First-principles data

compound & symmetry & system & theory & E$_{f}$ [eV] \\
\hline
BeSiAsP & Cc & neutral V$_\text{As}$ center, As-rich & r2SCAN & 3.44 \\